Crystal	System	Theory	Remark	Reaction energy (from the separated reactants to the product) [eV]
Si₀.₅Ge₀.₅(100)-(2×1) with one Cl per dimer atom	etch step (*Ge)2SiCl2 + Cl(g) → (*Ge)SiCl3 + *Ge• (Cl• breaking the Si-Ge back bond, from the Si side; once the site has reacted with 1 Cl2), starting geometry around one Si atom: Si-Cl bonds of 2.03 and 2.09 Å, Si-Ge bonds of 2.37 and 2.43 Å, in a cell of 1.22 nm²	RPBE//r²SCAN+rVV10	not checked against measurements; includes the strain of a crowded layer; one random arrangement of the alloy; the path was followed in a higher electronic state; without the halogen atom's spin-orbit coupling	-2.13